First-principles data

Q: What does r2SCAN linear response give for Sr₃Re₂O₇ (I4/mmm, tetragonal)?
A: The linear-response magnon bandwidth W is 329 meV, the θCW (linear response) is -1128 K and the magnon velocity from linear response is 130.6 km s⁻¹.